PBE+D3(BJ) predicts that the (0001) face of InCu3O2 [R-3m, no. 166] (13.1 Å film) has an electron affinity of 3.95 eV.
SevenNet-l3i5 (machine-learned potential) gives a neutral O vacancy (V_{O}) (site 2 of 2) in ordered Mg0.5Zn0.5O [Cmmm, no. 65] (32-atom cell, from the pure elements) a ΔEf of 5.11 eV.
PET-OMat-S (machine-learned potential) predicts that RuNiSi [P-62m, no. 189] has a formation energy from the elements of -0.36 eV per atom.
rev-vdW-DF2 gives a neutral Te antisite on the S site (Te_{S}) (site 2 of 3) in ordered W0.5Mo0.5S0.75Te1.25 [Pm, no. 6] (24-atom cell) a mean outward displacement of first-shell atoms from the defect site of 0.067 angstrom and a largest displacement of a host atom of 0.068 angstrom.